Computed values

Task: estimate the DFT-r2SCAN result for Zn2Co3Ti (Cmmm, no. 65).
Answer: elastic constant (C11) 302 GPa, elastic constant (C12) 35.5 GPa, elastic constant (C13) 104 GPa, elastic constant (C22) 300 GPa, elastic constant (C23) 105 GPa and elastic constant (C33) 232 GPa

Task: estimate the DFT-r2SCAN result for Pd13Si2 (P-1).
Answer: elastic constant (C44) 64.3 GPa, elastic constant (C55) 39.0 GPa, elastic constant (C66) 44.6 GPa, elastic constant (C14) -6.5 GPa, elastic constant (C15) 32.2 GPa and elastic constant (C16) -14.5 GPa

Task: estimate the DFT-r2SCAN result for ZnCs2O2 (P21/c, no. 14).
Answer: elastic constant (C44) 10.3 GPa, elastic constant (C55) 8.0 GPa, elastic constant (C66) 9.5 GPa, elastic constant (C15) -1.7 GPa, elastic constant (C25) -0.8 GPa and elastic constant (C35) -2.2 GPa

Q: What does r²SCAN+U give for NiY2GeO6 (P21/c, no. 14)?
A: The elastic constant (C44) is 121 GPa, the elastic constant (C55) is 90.4 GPa, the elastic constant (C66) is 87.7 GPa, the elastic constant (C15) is -3.1 GPa, the elastic constant (C25) is -8.5 GPa and the elastic constant (C35) is 18.3 GPa.

Task: estimate the DFT-r2SCAN result for In2Pd5Ca (Immm, no. 71) (remark: elastically unstable).
Answer: elastic constant (C44) 30.9 GPa, elastic constant (C55) -1.1 GPa and elastic constant (C66) 35.4 GPa

Q: What does r²SCAN+rVV10 give for C8H12ClN3O (P-1, no. 2)?
A: The elastic constant (C24) is 0.6 GPa, the elastic constant (C25) is -5.0 GPa, the elastic constant (C26) is -1.8 GPa, the elastic constant (C34) is 5.6 GPa, the elastic constant (C35) is -8.4 GPa and the elastic constant (C36) is -4.2 GPa.

Task: estimate the r²SCAN+U result for VCa5O6 (C2/m, no. 12).
Answer: elastic constant (C44) 91.9 GPa, elastic constant (C55) 92.2 GPa, elastic constant (C66) 83.5 GPa, elastic constant (C15) -11.0 GPa, elastic constant (C25) 9.4 GPa and elastic constant (C35) -0.2 GPa

Q: What does DFT-r2SCAN give for TaMg2N3 (C2/m, no. 12)?
A: The elastic constant (C44) is 119 GPa, the elastic constant (C55) is 120 GPa, the elastic constant (C66) is 172 GPa, the elastic constant (C15) is 37.5 GPa, the elastic constant (C25) is -28.1 GPa and the elastic constant (C35) is 3.2 GPa.